First-principles data

crystal & space group & system & method & remark & result \\
\hline
ZrTiSi2 & P21/m & - & vdW-DF-C09 & - & computed band gap 0.0 eV \\
orthorhombic Ba$_3$Ti$_2$ZrO$_9$ & Cmmm & (001) in-plane biaxial strain of -2.4% & PBE & doubtful & hole mass (harmonic mean over directions) 1.242 m_e \\
orthorhombic TaNbC$_2$ & Pmmn & - & PBE & - & formation energy -0.6 eV/atom \\
chalcopyrite copper gallium diselenide & - & pressure: 2 GPa & PBEsol & - & change in volume -2.561 % \\
cubic LaAlO3 & Pm-3m & - & PBE+D4 & - & mean electron effective mass 0.56 m_e \\
KAg2Cl3 & Immm & - & PBEsol & - & shear modulus (Hill average) 6.68 GPa; Young's modulus (Hill average) 18.85 GPa; Poisson's ratio (Hill average) 0.411; longitudinal speed of sound in a polycrystal 3.188 km/s; transverse speed of sound in a polycrystal 1.240 km/s \\
monoclinic Ru$_3$CoNi$_4$ & P2/m & - & PBEsol & - & shortest distance from Ru to its first shell of neighbours 2.510 Å; longest distance from Ru to its first shell of neighbours 2.576 Å \\
Mg3ZnO4 & Pm-3m & at 10 GPa & HSE06@PBE & - & computed band gap 4.6 eV \\
monoclinic Sr$_2$HfZrO$_6$ & C2/m & - & MACE-MPA-0 (machine-learned potential) & without LO-TO splitting & highest zone-center phonon frequency 763 cm-1 \\
tetragonal TiVAl$_2$ & P4/mmm & - & r2SCAN & - & volume 15 Å³/atom \\
In2GaAlS6 & P-6m2 & - & PBEsol & - & hole mass (harmonic mean over directions) 0.865 m_e; shear modulus (Hill average) 30.09 GPa; Young's modulus (Hill average) 80.52 GPa; elastic constant C11 117.0 GPa; elastic constant C12 82.71 GPa \\
monoclinic KLaSiS$_4$ & P2$_1$/m & (001) in-plane biaxial strain of -1.2% & mBJ & - & computed band gap 2.9 eV \\
CdI2-type magnesium iodide & - & (0001) in-plane biaxial strain of +1% & LDA & - & mean electron effective mass 0.43 m_e \\
tetragonal SrAl$_4$ & I4/mmm & (100) in-plane biaxial strain of +0.8% & r2SCAN & - & volume 22 Å³/atom \\
monoclinic TaVO$_5$ & P2$_1$/m & - & PBE+D3(BJ) & - & lattice constant a 6.476 Å; lattice constant b 3.754 Å; lattice constant c 6.998 Å; density 6.089 g/cm³; β of the conventional cell 90.45 °; shortest distance from O to its first shell of neighbours 1.583 Å \\
Pb2SnTiO6 & R3m & +1.6% uniaxial strain along [0001], other dimensions held & PET-OMat-S (machine-learned potential) & - & energy relative to the unstrained cell 1.864 meV/atom; uniaxial stress, positive in tension 2.750 GPa \\